{"compound": "ordered MoS0.5SeTe0.5", "space_group": "P3m1, no. 156", "system": "P3m1 order with 27% unlike pairs", "method": "MACE-MPA-0+D3(BJ) (machine-learned potential)", "energy relative to the P3m1 order with 31% unlike pairs [meV/atom]": -1.336}